Computed values

When ML GaS/Zn(0001) is calculated with r²SCAN+rVV10, the work of separation without relaxation is 0.309 J m⁻², the interlayer spacing at the contact is 3.39 Å, the work function Φ of the contact is 4.31 eV and the vacuum level (VL) shift due to the added sheet is -0.121 eV.
We ran r²SCAN+rVV10 on ML SnSe2/HfN(100) (remark: the sheet didn't stay whole) and found that its work of separation without relaxation is 2.94 J m⁻², its interlayer spacing at the contact is 2.57 Å, its work function Φ of the contact is 2.28 eV and its vacuum level (VL) shift due to the added sheet is 2.77 eV.